DFT results

Crystal, System, Functional, Minimum Mo–H distance [Å]
one Mo adatom on freestanding monolayer h-BN with a ring vacancy of six atoms whose 6 edge atoms each bear one H, where it lands, r²SCAN+rVV10, 2.64